With r2SCAN meta-GGA, we obtain for Sr3Rh3Sn (Cmcm) an ε<sub>2</sub>^inter(3 eV) of 10 and an ε<sub>2</sub>^inter(5 eV) of 3.5.

Calculations on MoYN<sub>2</sub> (Pnma, no. 62) with r2SCAN meta-GGA yield an ε<sub>2</sub>^inter(0.5 eV) of 10, an ε<sub>2</sub>^inter(0.75 eV) of 11, an ε<sub>2</sub>^inter(1 eV) of 13, an ε<sub>2</sub>^inter(1.25 eV) of 14, an ε<sub>2</sub>^inter(1.5 eV) of 12 and an ε<sub>2</sub>^inter(2 eV) of 10.

With r2SCAN meta-GGA, we obtain for PtRhYCa (F-43m, no. 216) an ε<sub>2</sub>^inter(3 eV) of 5.4 and an ε<sub>2</sub>^inter(5 eV) of 9.8.

With r2SCAN meta-GGA, we obtain for Nb<sub>2</sub>BS MAX phase an ε<sub>2</sub>^inter(0.5 eV) of 32, an ε<sub>2</sub>^inter(0.75 eV) of 43, an ε<sub>2</sub>^inter(1 eV) of 43, an ε<sub>2</sub>^inter(1.25 eV) of 28, an ε<sub>2</sub>^inter(1.5 eV) of 17 and an ε<sub>2</sub>^inter(2 eV) of 13.

With r2SCAN meta-GGA, we obtain for SnGaNi (F-43m, no. 216) an ε<sub>2</sub>^inter(0.5 eV) of 35, an ε<sub>2</sub>^inter(0.75 eV) of 14, an ε<sub>2</sub>^inter(1 eV) of 9.3, an ε<sub>2</sub>^inter(1.25 eV) of 8.4, an ε<sub>2</sub>^inter(1.5 eV) of 8.6 and an ε<sub>2</sub>^inter(2 eV) of 14.

With r2SCAN meta-GGA, we obtain for Ag<sub>5</sub>RuY<sub>6</sub> (Cmmm, no. 65) an ε<sub>2</sub>^inter(0.5 eV) of 59, an ε<sub>2</sub>^inter(0.75 eV) of 30, an ε<sub>2</sub>^inter(1 eV) of 19, an ε<sub>2</sub>^inter(1.25 eV) of 11, an ε<sub>2</sub>^inter(1.5 eV) of 9.1 and an ε<sub>2</sub>^inter(2 eV) of 9.8.

With r2SCAN meta-GGA, we obtain for Ga<sub>2</sub>Zn<sub>15</sub>Ca<sub>2</sub> (R-3m, no. 166) an ε<sub>2</sub>^inter(3 eV) of 15 and an ε<sub>2</sub>^inter(5 eV) of 3.6.

With r2SCAN meta-GGA, we obtain for ZnCu<sub>3</sub>Mg<sub>2</sub> (P6<sub>3</sub>/mmc, no. 194) an ε<sub>2</sub>^inter(3 eV) of 7.3 and an ε<sub>2</sub>^inter(5 eV) of 3.9.

Calculations on Ni<sub>5</sub>Co (Cmmm, no. 65) with r2SCAN meta-GGA yield an ε<sub>2</sub>^inter(0.5 eV) of 68, an ε<sub>2</sub>^inter(0.75 eV) of 45, an ε<sub>2</sub>^inter(1 eV) of 31, an ε<sub>2</sub>^inter(1.25 eV) of 29, an ε<sub>2</sub>^inter(1.5 eV) of 28 and an ε<sub>2</sub>^inter(2 eV) of 23.

With r2SCAN meta-GGA, we obtain for InZn<sub>4</sub>Ba<sub>5</sub> (P4/mmm, no. 123) an ε<sub>2</sub>^inter(3 eV) of 3.5 and an ε<sub>2</sub>^inter(5 eV) of 3.1.

With r2SCAN meta-GGA, we obtain for CuIr<sub>3</sub>Rh<sub>12</sub> (P4/mmm, no. 123) an ε<sub>2</sub>^inter(0.5 eV) of 294, an ε<sub>2</sub>^inter(0.75 eV) of 139, an ε<sub>2</sub>^inter(1 eV) of 75, an ε<sub>2</sub>^inter(1.25 eV) of 56, an ε<sub>2</sub>^inter(1.5 eV) of 48 and an ε<sub>2</sub>^inter(2 eV) of 33.

With r2SCAN meta-GGA, we obtain for W3CrB3 (Cmcm) an ε<sub>2</sub>^inter(3 eV) of 15 and an ε<sub>2</sub>^inter(5 eV) of 14.

Calculations on BiCuCa (P6<sub>3</sub>/mmc, no. 194) with r²SCAN+rVV10 yield an ε<sub>2</sub>^inter(0.5 eV) of 1.5, an ε<sub>2</sub>^inter(0.75 eV) of 2.4, an ε<sub>2</sub>^inter(1 eV) of 4.1, an ε<sub>2</sub>^inter(1.25 eV) of 6.2, an ε<sub>2</sub>^inter(1.5 eV) of 6.8 and an ε<sub>2</sub>^inter(2 eV) of 28.

With r2SCAN meta-GGA, we obtain for Cu<sub>9</sub>Pd<sub>2</sub>La<sub>3</sub> (Immm, no. 71) an ε<sub>2</sub>^inter(3 eV) of 12 and an ε<sub>2</sub>^inter(5 eV) of 6.0.

Calculations on AlNi<sub>2</sub>Hf<sub>2</sub> (Cmmm, no. 65) with r2SCAN meta-GGA yield an ε<sub>2</sub>^inter(0.5 eV) of 58, an ε<sub>2</sub>^inter(0.75 eV) of 43, an ε<sub>2</sub>^inter(1 eV) of 34, an ε<sub>2</sub>^inter(1.25 eV) of 31, an ε<sub>2</sub>^inter(1.5 eV) of 21 and an ε<sub>2</sub>^inter(2 eV) of 16.

With r2SCAN meta-GGA, we obtain for RhNiTi<sub>6</sub> (I4/mmm, no. 139) an ε<sub>2</sub>^inter(0.5 eV) of 87, an ε<sub>2</sub>^inter(0.75 eV) of 63, an ε<sub>2</sub>^inter(1 eV) of 46, an ε<sub>2</sub>^inter(1.25 eV) of 41, an ε<sub>2</sub>^inter(1.5 eV) of 33 and an ε<sub>2</sub>^inter(2 eV) of 19.